Q: What does r2SCAN give for Al2 Mg3 (space group Cmmm, no. 65)?
A: The mean Bader charge on magnesium atoms is 1.04 e and the mean Bader charge on aluminum atoms is -1.56 e.

Q: What does r2SCAN give for Zr2Cu4Zn5 (space group Fmmm)?
A: The electric field gradient (EFG) Vzz at zirconium nuclei is 7.18 ×10²¹ V/m², the ηQ(Zr) is 0.01, the magnitude of the Zr quadrupole coupling constant is 30.6 MHz, the max. NQR freq. (Zr) is 9.17 MHz, the electric field gradient (EFG) Vzz at copper nuclei is -2.12 ×10²¹ V/m² and the ηQ(Cu) is 0.48.

Task: estimate the r2SCAN+U result for 2H-SrCoO3.
Answer: average volume of strontium atoms by Bader partitioning 16.3 Å3, average volume of cobalt atoms by Bader partitioning 6.4 Å3 and average volume of oxygen atoms by Bader partitioning 12.2 Å3

Task: estimate the r2SCAN+rVV10 result for Bi3 Sb2 Te1 Y6 (space group C2/m, no. 12).
Answer: width of the photon-energy range with hyperbolic dispersion 0.00 eV and average interband ε₂ between 800 and 2500 nm 4.2

Q: What does r2SCAN give for Al1 Co3 Sc2 (space group P63/mmc, no. 194)?
A: The Sc 3d electron count per atom (filled states) is 1.9, the occupied Sc 3d band centre relative to EF is -2.04 eV, the Co 3d electron count per atom (filled states) is 7.8, the occupied Co 3d band centre relative to EF is -2.61 eV, the Al 3p electron count per atom (filled states) is 2.8 and the occupied Al 3p band centre relative to EF is -2.94 eV.

Q: What does r2SCAN+U give for MgTiO(BO3) (space group P21/c)?
A: The largest on-site spin moment (sphere-integrated) is 0.69 μB and the relative energy of the lowest-lying non-altermagnetic spin structure (lowest altermagnet taken as zero) is -5.0 meV per magnetic atom.

Q: What does r2SCAN+rVV10 give for Ag1 Se1 Te2 (space group R3m, no. 160)?
A: The DOS(EF) is 0.66 per eV per atom.

Task: estimate the r2SCAN result for Ag1 Mg2 Sc1 (space group F-43m, no. 216).
Answer: C11 79.9 GPa, C12 51.2 GPa and C44 56.8 GPa

Task: estimate the r2SCAN result for Ga5 La6 Zn1 (space group Immm, no. 71).
Answer: imaginary dielectric function ε2 (interband only) at 0.5 eV 19, imaginary dielectric function ε2 (interband only) at 0.75 eV 24, imaginary dielectric function ε2 (interband only) at 1 eV 41, imaginary dielectric function ε2 (interband only) at 1.25 eV 46, imaginary dielectric function ε2 (interband only) at 1.5 eV 37 and imaginary dielectric function ε2 (interband only) at 2 eV 25

Q: What does r2SCAN give for K3 La3 O8 Zr1 (space group R-3m, no. 166)?
A: The electron DOS effective mass is 0.89 m₀, the CB effective density of states at room temperature is 2.1e+19 per cm³, the splitting between the lowest and second-lowest conduction bands is 0.22 eV, the effective mass (holes) is 1.9 m₀, the hole DOS mass mdh is 3.7 m₀ and the NV (300 K) is 1.8e+20 per cm³.

Task: estimate the r2SCAN result for Mo1 Na2 O6 Pa1 (space group C2/m, no. 12).
Answer: largest on-site spin moment (sphere-integrated) 0.46 μB

Q: What does r2SCAN give for Cu1 La1 Mg2 (space group Cmcm, no. 63)?
A: The lightness in the CIE L*a*b* color space is 86, the redness (a*) is -1, the CIELAB b* is 2 and the chroma (C*ab) is 2.

Task: estimate the r2SCAN result for Cr5 Ir1 (space group P4/mmm, no. 123).
Answer: C11 263 GPa, C12 33.3 GPa, C13 68.8 GPa, C33 263 GPa, C44 121 GPa and C66 111 GPa

Q: What does r2SCAN shifted to the HSE06 gap give for F7 La1 Pd1 (space group P21/c, no. 14)?
A: The threshold energy for direct absorption of 1 per micrometer is 4.44 eV, the calculated absorption onset relative to the band gap is 0.12 eV, the threshold energy for direct absorption of 10 per micrometer is 4.75 eV, the optical absorption coefficient for vertical transitions at a wavelength of 589 nm is 0.00 per μm and the ideal solar cell efficiency η (thickness L = 0.5 μm, direct absorption) is 0.0 %.

Q: What does r2SCAN+rVV10 give for C15H19NO (space group P-1)?
A: The calculated Eg (direct) is 2.79 eV.

Task: estimate the r2SCAN+U result for Ag1 Cu1 Fe1 O4 (space group C2/m, no. 12).
Answer: calculated Eg (direct) 0.46 eV